Calculated properties

formula & case & functional & remark & result \\
\hline
cleavage of the Si–O bond by aqueous OH⁻ in the SiF$_3$-OSi(OH)$_3$ cluster model of SiO$_2$ & 1 further explicit water, etchant at 1 mol/L, a second alternative to the lowest path found, associative path & ωB97M-V/C-PCM//B3LYP-D4 & this method missed its lab check; with so few waters the barrier may be far off & overall free-energy barrier ΔG‡ (25 °C, largest climb from the reactants or any earlier minimum) 107.6 kJ/mol \\
H$_3$PO$_4$-induced splitting of Ti(OH)$_3$-OTi(OH)$_3$ (TiO$_2$ model cluster) at its Ti–O bond under aqueous conditions & no further explicit waters, etchant at 1 mol/L, a path on which the metal first binds the new group & LC-ωPBE-D3(BJ)/SMD//B3LYP-D4 & this method missed its lab check; the metal has fewer neighbors than in many solids, so may react far more easily than its film; the metal may hold too few waters; ωB97M-V's barriers on metals are below measured ones; forms with a further bridge, which can be much lower, were left out & overall free-energy barrier ΔG‡ (25 °C, largest climb from the reactants or any earlier minimum) 51.3 kJ/mol; log10 of the Eyring rate constant per bond (s⁻¹) at 25 °C and 1 M etchant 3.8 \\
rupture of the Si–O bond of SiF$_3$-OSiH$_3$ (a molecular model of SiO$_2$) by H$_2$PO$_4$⁻-assisted water attack in aqueous medium & 3 further explicit waters, etchant at 1 mol/L, associative path & ωB97M-V/SMD//B3LYP-D4 & this method missed its lab check; another of the molecules may react from a side branch more easily & overall free-energy barrier ΔG‡ (25 °C, largest climb from the reactants or any earlier minimum) 47.8 kJ/mol; log10 of the Eyring rate constant per bond (s⁻¹) at 25 °C and 1 M etchant 4.4 \\
NH$_3$-facilitated reaction of water with SiHF$_2$-SiH$_3$ (a silicon cluster model) that breaks the Si–Si bond in aqueous solution & 3 further explicit waters, etchant at 1 mol/L, associative path & ωB97M-V/C-PCM//B3LYP-D4 & this method missed its lab check & overall free-energy barrier ΔG‡ (25 °C, largest climb from the reactants or any earlier minimum) 51.3 kJ/mol; log10 of the Eyring rate constant per bond (s⁻¹) at 25 °C and 1 M etchant 3.8 \\
the aqueous oxidation of the Ge-Si bond of GeH3-SiH3 (a cluster model of SiGe) by H2O2 with HCl & 3 further explicit waters, etchant at 1 mol/L, its parts already together, one-step oxidation & ωB97M-V/SMD//B3LYP-D4 & this method missed its lab check; ωB97M-V's barriers for Ge and SiGe are far above those from measured etch rates & overall free-energy barrier ΔG‡ (25 °C, largest climb from the reactants or any earlier minimum) 136.9 kJ/mol; decadic logarithm of the Eyring–Polanyi rate per bond in s⁻¹ at 25 °C with the pre-formed etchant complex at 1 mol dm⁻³ -11.2 \\
the aqueous cleavage of the Si-N bond of Si(OH)3-N(CH3)SiH3 (a cluster model of SiCN) by water & 3 further explicit waters, in pure water, an alternative to the lowest path found, associative path & PBE0-D3(BJ)/SMD//B3LYP-D4 & this method missed its lab check; ωB97M-V's Si-N barriers are far below those from measured etch rates & overall free-energy barrier ΔG‡ (25 °C, largest climb from the reactants or any earlier minimum) 82.6 kJ/mol \\
Si-Si bond cleavage in Si(OH)$_3$-SiH$_2$F (a cluster model of silicon) by HF in aqueous solution & 3 further explicit waters, etchant at 1 mol/L, associative path & r2SCAN-D4/SMD//B3LYP-D4 & this method missed its lab check & overall free-energy barrier ΔG‡ (25 °C, largest climb from the reactants or any earlier minimum) 74.5 kJ/mol; log10 of the Eyring rate constant per bond (s⁻¹) at 25 °C and 1 M etchant -0.3 \\
the aqueous oxidation of the Si-Si bond of Si(SiH3)(OH)2-SiH3 (a cluster model of silicon) by H2O2 & 4 further explicit waters, etchant at 1 mol/L, multistep oxidation & ωB97M-V/C-PCM//B3LYP-D4 & this method missed its lab check & overall free-energy barrier ΔG‡ (25 °C, largest climb from the reactants or any earlier minimum) 94.7 kJ/mol; log10 of the Eyring rate constant per bond (s⁻¹) at 25 °C and 1 M etchant -3.8 \\
Zr–O bond cleavage by H$_3$PO$_4$ in the zirconium silicate cluster model ZrF$_3$-OSi(OH)$_3$ in aqueous solution & 3 further explicit waters, etchant at 1 mol/L, an alternative to the lowest path found, a path on which the metal first binds the new group & LC-ωPBE-D3(BJ)/SMD//B3LYP-D4 & this method missed its lab check; the metal has fewer neighbors than in many solids, so may react far more easily than its film; the metal may hold too few waters; ωB97M-V's barriers on metals are below measured ones; forms with a further bridge, which can be much lower, were left out & overall free-energy barrier ΔG‡ (25 °C, largest climb from the reactants or any earlier minimum) 35.2 kJ/mol \\
the aqueous cleavage of the Ga-O bond of GaF2(H2O)-OGa(OH)2(H2O) (a cluster model of Ga2O3) by H3PO4 & 3 further explicit waters, etchant at 1 mol/L, an alternative to the lowest path found, a path on which the metal first binds the new group & ωB97M-V/SMD//B3LYP-D4 & this method missed its lab check; the metal has fewer neighbors than in many solids, so may react far more easily than its film; the metal may hold too few waters; ωB97M-V's barriers on metals are below measured ones; forms with a further bridge, which can be much lower, were left out & overall free-energy barrier ΔG‡ (25 °C, largest climb from the reactants or any earlier minimum) 41.3 kJ/mol \\
the aqueous cleavage of the Zr-O bond of ZrF3-OSi(OH)3 (a cluster model of a silicate of Zr) by OH⁻ & 3 further explicit waters, etchant at 1 mol/L, hydrolysis & LC-ωPBE-D3(BJ)/SMD//B3LYP-D4 & this method missed its lab check; the metal has fewer neighbors than in many solids, so may react far more easily than its film; the metal may hold too few waters; ωB97M-V's barriers on metals are below measured ones; forms with a further bridge, which can be much lower, were left out & overall free-energy barrier ΔG‡ (25 °C, largest climb from the reactants or any earlier minimum) 44.5 kJ/mol; log10 of the Eyring rate constant per bond (s⁻¹) at 25 °C and 1 M etchant 5.0 \\
aqueous reaction Si(NHSiH$_3$)$_2$(NH$_2$)-NHSiH$_3$ + H$_2$F$_3$⁻ (Si–N scission, SiN_x cluster model) & 3 further explicit waters, etchant at 1 mol/L, associative path & ωB97M-V/SMD//B3LYP-D4 & this method missed its lab check; probably overstates the barrier, as another protonated group would leave first; ωB97M-V's Si-N barriers are far below those from measured etch rates & overall free-energy barrier ΔG‡ (25 °C, largest climb from the reactants or any earlier minimum) 39.9 kJ/mol; log10 of the Eyring rate constant per bond (s⁻¹) at 25 °C and 1 M etchant 5.8 \\
aqueous H2O attack on the Si-O bond of the SiH(CH$_3$)$_2$-OSiH$_3$ cluster (silylated oxide or low-k film model) & 3 further explicit waters, in pure water, direct path with no adduct & ωB97M-V/SMD//B3LYP-D4 & this method missed its lab check & overall free-energy barrier ΔG‡ (25 °C, largest climb from the reactants or any earlier minimum) 120.8 kJ/mol; log10 of the Eyring rate constant per bond (s⁻¹) in pure water at 25 °C -8.4 \\
HF-induced splitting of Hf(OH)F$_2$-OHf(OH)$_3$ (HfO$_2$ model cluster) at its Hf–O bond under aqueous conditions & 3 further explicit waters, etchant at 1 mol/L, a path on which the metal first binds the new group & ωB97M-V/SMD//B3LYP-D4 & this method missed its lab check; the metal has fewer neighbors than in many solids, so may react far more easily than its film; the metal may hold too few waters; ωB97M-V's barriers on metals are below measured ones; forms with a further bridge, which can be much lower, were left out & overall free-energy barrier ΔG‡ (25 °C, largest climb from the reactants or any earlier minimum) 63.2 kJ/mol; log10 of the Eyring rate constant per bond (s⁻¹) at 25 °C and 1 M etchant 1.7 \\
H$_3$O⁺-assisted Si–O bond cleavage by H$_3$PO$_4$ in the low-k organosilicate cluster model Si(CH$_3$)(OH)$_2$-OSiH$_3$ in aqueous solution & 3 further explicit waters, etchant at 1 mol/L, its parts already together, associative path & PBE0-D3(BJ)/SMD//B3LYP-D4 & this method missed its lab check & overall free-energy barrier ΔG‡ (25 °C, largest climb from the reactants or any earlier minimum) 78.9 kJ/mol; decadic logarithm of the Eyring–Polanyi rate per bond in s⁻¹ at 25 °C with the pre-formed etchant complex at 1 mol dm⁻³ -1.0 \\
HF$_2$⁻-induced rupture of the Ge–Ge bond in the model germanium cluster GeH(OH)$_2$-GeH$_3$ in water with NH$_4$⁺ present & 3 further explicit waters, etchant at 1 mol/L, its parts already together, associative path & ωB97M-V/SMD//B3LYP-D4 & this method missed its lab check; ωB97M-V's barriers for Ge and SiGe are far above those from measured etch rates & overall free-energy barrier ΔG‡ (25 °C, largest climb from the reactants or any earlier minimum) 132.7 kJ/mol; decadic logarithm of the Eyring–Polanyi rate per bond in s⁻¹ at 25 °C with the pre-formed etchant complex at 1 mol dm⁻³ -10.5 \\
NH$_3$-assisted hydrolysis of the Si–O bond at Si(OH)$_2$-O in ring Si(OH)$_2$O(SiH$_2$O), a cluster model of strained SiO$_2$, in aqueous solution & 3 further explicit waters, etchant at 1 mol/L, an alternative to the lowest path found, associative path & ωB97M-V/SMD//B3LYP-D4 & this method missed its lab check & overall free-energy barrier ΔG‡ (25 °C, largest climb from the reactants or any earlier minimum) 24.6 kJ/mol \\
aqueous wet-etch step in which HF breaks the Si-Cl bond of Si(SiH$_3$)$_3$-Cl (a cluster model for silicon previously etched with a halogen) & 2 further explicit waters, etchant at 1 mol/L, associative path & LC-ωPBE-D3(BJ)/SMD//B3LYP-D4 & this method missed its lab check & overall free-energy barrier ΔG‡ (25 °C, largest climb from the reactants or any earlier minimum) 69.6 kJ/mol; log10 of the Eyring rate constant per bond (s⁻¹) at 25 °C and 1 M etchant 0.6 \\
Si–C bond-breaking reaction of SiF$_3$-CH$_2$Si(OH)$_3$ (a cluster modeling SiC or SiCO) with F⁻ in water & 3 further explicit waters, etchant at 1 mol/L, associative path & ωB97M-V/SMD//B3LYP-D4 & this method missed its lab check & Gibbs free energy barrier at 25 °C (largest rise from the reactants or any preceding minimum, including off-path minima) 121.5 kJ/mol; log10 of the Eyring rate constant per bond (s⁻¹) at 25 °C and 1 M etchant -8.5; log_10 of the second-order transition-state theory rate constant per bond in M⁻¹ s⁻¹ (25 °C, dilute limit) -4.7 \\
hydrolysis of the Si–O bond of Si(CH$_3$)(OH)$_2$-OH (a low-k organosilicate cluster model) in aqueous solution & 3 further explicit waters, in pure water, associative path & ωB97M-V/SMD//B3LYP-D4 & this method missed its lab check & overall free-energy barrier ΔG‡ (25 °C, largest climb from the reactants or any earlier minimum) 115.6 kJ/mol; log10 of the Eyring rate constant per bond (s⁻¹) in pure water at 25 °C -7.5 \\
cleavage of the Zr–O bond by aqueous HF$_2$⁻ in the Zr(OH)$_3$-OZr(OH)$_3$ cluster model of ZrO$_2$ & 3 further explicit waters, etchant at 1 mol/L, an alternative to the lowest path found, a path on which the metal first binds the new group & ωB97M-V/SMD//B3LYP-D4 & this method missed its lab check; the metal has fewer neighbors than in many solids, so may react far more easily than its film; the metal may hold too few waters; ωB97M-V's barriers on metals are below measured ones; forms with a further bridge, which can be much lower, were left out & overall free-energy barrier ΔG‡ (25 °C, largest climb from the reactants or any earlier minimum) 49.3 kJ/mol \\
oxidation of the Si-Si bond in the silicon cluster model SiH(SiH$_3$)F-SiH$_3$ by aqueous H$_2$O$_2$/NH$_3$ & 3 further explicit waters, etchant at 1 mol/L, its parts already together, multistep oxidation & r2SCAN-D4/SMD//B3LYP-D4 & this method missed its lab check & overall free-energy barrier ΔG‡ (25 °C, largest climb from the reactants or any earlier minimum) 34.4 kJ/mol; decadic logarithm of the Eyring–Polanyi rate per bond in s⁻¹ at 25 °C with the pre-formed etchant complex at 1 mol dm⁻³ 6.8 \\
oxidation of the Si–C bond in low-k OSG (modeled as a Si(OSiH$_3$)(OH)$_2$-CH$_3$ cluster) by H$_2$O$_2$ in water & 3 further explicit waters, etchant at 1 mol/L, multistep oxidation & ωB97M-V/SMD//B3LYP-D4 & this method missed its lab check; probably too high, as this functional overestimates saddles with a long O-O bond & overall free-energy barrier ΔG‡ (25 °C, largest climb from the reactants or any earlier minimum) 170.5 kJ/mol; log10 of the Eyring rate constant per bond (s⁻¹) at 25 °C and 1 M etchant -17.1; log_10 of the second-order transition-state theory rate constant per bond in M⁻¹ s⁻¹ (25 °C, dilute limit) -17.1 \\
the aqueous cleavage of the Si-O bond of Si(OSiH3)3-OSiH3 (a cluster model of SiO2) by HF with HCl & 3 further explicit waters, etchant at 1 mol/L, its parts already together, associative path & LC-ωPBE-D3(BJ)/SMD//B3LYP-D4 & this method missed its lab check & overall free-energy barrier ΔG‡ (25 °C, largest climb from the reactants or any earlier minimum) 73.0 kJ/mol; decadic logarithm of the Eyring–Polanyi rate per bond in s⁻¹ at 25 °C with the pre-formed etchant complex at 1 mol dm⁻³ 0.0 \\
Sn–N bond scission by H$_3$PO$_4$(aq) in the SnF$_3$-NHSn(OH)$_3$ cluster model of an oxidized Sn nitride surface & 3 further explicit waters, etchant at 1 mol/L, a path on which the metal first binds the new group & PBE0-D3(BJ)/SMD//B3LYP-D4 & this method missed its lab check; the metal has fewer neighbors than in many solids, so may react far more easily than its film; the metal may hold too few waters; ωB97M-V's barriers on metals are below measured ones; forms with a further bridge, which can be much lower, were left out & overall free-energy barrier ΔG‡ (25 °C, largest climb from the reactants or any earlier minimum) 99.3 kJ/mol; log10 of the Eyring rate constant per bond (s⁻¹) at 25 °C and 1 M etchant -4.6 \\
Ge-O acid hydrolysis of Ge(OH)$_3$-OH by H$_3$O⁺(aq) & 3 further explicit waters, etchant at 1 mol/L, an alternative to the lowest path found, associative path & LC-ωPBE-D3(BJ)/SMD//B3LYP-D4 & this method missed its lab check; probably too high, as the hydronium must stay beside the bond & overall free-energy barrier ΔG‡ (25 °C, largest climb from the reactants or any earlier minimum) 55.6 kJ/mol \\
Si–F bond cleavage in Si(OH)$_3$-F via acid hydrolysis with H$_3$O⁺ in water & 6 further explicit waters, etchant at 1 mol/L, an alternative to the lowest path found, associative path & PBE0-D3(BJ)/SMD//B3LYP-D4 & this method missed its lab check; probably too high, as the hydronium must stay beside the bond & overall free-energy barrier ΔG‡ (25 °C, largest climb from the reactants or any earlier minimum) 81.8 kJ/mol \\
two-HF pathway for Si–N cleavage of the silicon nitride model cluster Si(NHSiH$_3$)$_2$(NH$_2$)-NHSiH$_3$ in water & 3 further explicit waters, etchant at 1 mol/L, its parts already together, associative path & ωB97M-V/C-PCM//B3LYP-D4 & this method missed its lab check; ωB97M-V's Si-N barriers are far below those from measured etch rates & overall free-energy barrier ΔG‡ (25 °C, largest climb from the reactants or any earlier minimum) 34.9 kJ/mol; decadic logarithm of the Eyring–Polanyi rate per bond in s⁻¹ at 25 °C with the pre-formed etchant complex at 1 mol dm⁻³ 6.7 \\
cleavage of the Al–N bond by aqueous OH⁻ in the Al(NH$_2$)$_2$(NH$_3$)-NHAl(NH$_2$)$_2$(NH$_3$) cluster model of AlN & 3 further explicit waters, etchant at 1 mol/L, hydrolysis & ωB97M-V/SMD//B3LYP-D4 & this method missed its lab check; a structure keeps a stray imaginary mode; the metal has fewer neighbors than in many solids, so may react far more easily than its film; the metal may hold too few waters; ωB97M-V's barriers on metals are below measured ones; forms with a further bridge, which can be much lower, were left out & overall free-energy barrier ΔG‡ (25 °C, largest climb from the reactants or any earlier minimum) 36.0 kJ/mol; log10 of the Eyring rate constant per bond (s⁻¹) at 25 °C and 1 M etchant 6.5 \\
Ge–Si bond scission in Ge(SiH$_3$)$_3$-SiH$_3$, a molecular model of SiGe, via acidic hydrolysis with H$_3$O⁺ in water & 3 further explicit waters, etchant at 1 mol/L, dissociative path & LC-ωPBE-D3(BJ)/SMD//B3LYP-D4 & this method missed its lab check; ωB97M-V's barriers for Ge and SiGe are far above those from measured etch rates & overall free-energy barrier ΔG‡ (25 °C, largest climb from the reactants or any earlier minimum) 216.8 kJ/mol; log10 of the Eyring rate constant per bond (s⁻¹) at 25 °C and 1 M etchant -25.2 \\
the aqueous cleavage of the Si-O bond of Si(C2H5)(CH3)2-OSiH3 (a cluster model of a silylated oxide or low-k film) by HF2⁻ & 3 further explicit waters, etchant at 1 mol/L, an alternative to the lowest path found, direct path with no adduct & ωB97M-V/C-PCM//B3LYP-D4 & this method missed its lab check & overall free-energy barrier ΔG‡ (25 °C, largest climb from the reactants or any earlier minimum) 98.3 kJ/mol \\
hydrolytic splitting of the Ge–Ge bond of the Ge model cluster GeH$_2$(OH)-GeH$_3$ in water with the help of NH$_3$ & 3 further explicit waters, etchant at 1 mol/L, an alternative to the lowest path found, direct path with no adduct & PBE0-D3(BJ)/SMD//B3LYP-D4 & this method missed its lab check; ωB97M-V's barriers for Ge and SiGe are far above those from measured etch rates & overall free-energy barrier ΔG‡ (25 °C, largest climb from the reactants or any earlier minimum) 107.3 kJ/mol \\